sX-LDA predicts that AlN (F-43m) (-1.5% uniaxial strain along [111], other dimensions held) has a calculated band gap of 4.25 eV. Measurements on unstrained AlN (zinc blende, F-43m) find a band gap of 5.34 eV (indirect).
r2SCAN+rVV10 gives Pb2Sc2STe4 (R3m) a calculated band gap of 0.00 eV.
HSE12 gives Rb2MgI4 (I4/mmm) a calculated band gap of 3.81 eV.
WC predicts that MgYZnGe2 (P3m1) has a calculated band gap of 0.00 eV.